{"formula": "Ta2Ir2GaAs", "sg": "I-42d", "xc": "r²SCAN", "V/N [Å³/atom]": 17.9}
{"formula": "Rb₂Ba₄O₅", "sg": "P-3m1", "xc": "HSE", "theoretical E_gap [eV]": 2.13}
{"formula": "zinc dibromide", "sg": "R-3m", "measured": "ZnBr2 (I41/acd): formation enthalpy -327.8 kJ/mol (298 K)", "xc": "r²SCAN+rVV10", "E_form [eV per atom]": -0.97}
{"formula": "Ta₅As₄", "sg": "I4/m", "xc": "r²SCAN", "rigidity modulus [GPa]": 79.7, "E-modulus [GPa]": 200}
{"formula": "Ba₂AuO₃", "sg": "C2/m", "xc": "G₀W₀@r²SCAN (with r²SCAN's spin-orbit coupling added)", "theoretical G0W0+SOC direct band gap [eV]": 3.16, "theoretical direct QP gap minus fundamental QP gap (G_0W_0, SOC included) [eV]": 0.43}
{"formula": "CuAu2TaTe4", "sg": "I222", "xc": "HSE06 with spin-orbit coupling", "theoretical E_gap [eV]": 0.57}
{"formula": "NaZn₃AlS₅", "sg": "P2₁2₁2₁", "xc": "r²SCAN+rVV10", "net spin moment [Bohr magnetons per atom]": 0.00}
{"formula": "NaMgAs", "sg": "P4/nmm", "case": "As vacancy", "xc": "a hydrogen-like model (on r²SCAN's band mass)", "remark": "a hydrogen-like estimate", "DD-RSH-CAM donor transition level below the conduction band minimum [eV]": 0.01}
{"formula": "In₄SnSe₂S₆", "sg": "R3m", "xc": "r²SCAN+rVV10", "E_form [eV per atom]": -0.66}
{"formula": "Ge₃TeSe₂", "sg": "Pnma", "xc": "r²SCAN", "D_calc [g/cm3]": 5.25, "energy relative to competing phases [meV/atom]": 56, "crystal binding energy relative to isolated atoms [eV per atom]": 3.29}
{"formula": "Ca₈Mn₁₅CoP₁₆", "sg": "P1", "case": "(101) surface plane", "xc": "r²SCAN", "surface formation energy [J m-2]": 1.24}
{"formula": "Mg₂ZnBeTe₄", "sg": "Pmn2₁", "xc": "r²SCAN", "V/N [Å³/atom]": 29.5}
{"formula": "CsCuSiS₃", "sg": "C2/m", "xc": "GGA-PBEsol", "V/N [Å³/atom]": 27.3}
{"formula": "La₄ThAu₂Bi", "sg": "I4/mcm", "xc": "r²SCAN+rVV10", "theoretical E_gap [eV]": 0.00}
{"formula": "CuGa₇Ti₈O₂₈", "sg": "P1", "xc": "HSE", "V/N [Å³/atom]": 12.7}
{"formula": "KHf₄Nb₂N₉", "sg": "P2/m", "case": "(100) surface plane", "xc": "r²SCAN", "surface formation energy [J m-2]": 1.13}